Computed values

Q: What does r2SCAN+rVV10 give for the band of the O-H stretch of weakly hydrogen-bonded OH bonded to Si (the higher in wavenumber of 2 such; one mode per cell) at the reacting site after the step O-H* + BCl3 → O-BCl2* + HCl on α-cristobalite SiO2(101) with 4.9 single silanols per nm² (1.6 nm² cell) (remark: such values missed their lab check in r2SCAN+rVV10; the product may have lower forms; rough for a hydrogen-bonded group)?
A: The Morse estimate of the anharmonic vibrational wave number is 3560 cm^-1.